Crystal & Case & Method & Remark & Conduction band minimum below the vacuum level [eV] \\
\hline
MoSeTe & sheet & DFT-HSE06 & doubtful & 4.07 \\
Sb2SeTe2 & sheet, two layers, turned 180°, Se over Te & DFT (LDA) & doubtful & 4.10 \\
antimony selenide (Sb$_2$Se$_3$) & 2D sheet, 180°-twisted bilayer with Se directly above non-interfacial Se & optB88-vdW & - & 5.15 \\
InGaTe$_2$ & 2D sheet, bilayer, parallel stacking, Te above a hollow site & PBE+D4 & doubtful & 3.98 \\
cadmium iodide (CdI$_2$) & 2D sheet & PBE+D3(BJ) & - & 3.85 \\
molybdenum ditelluride (MoTe$_2$) & 2D sheet, bilayer, 0° twist, Te atop Te & PBE+D3(BJ) & - & 3.78 \\
WSSe & 2D sheet, bilayer, one layer rotated by 180°, Se directly above S & PBE+D3(BJ) & doubtful & 4.68 \\
Bi$_2$Se$_2$Te & 2D sheet & PBE+rVV10L & - & 4.76 \\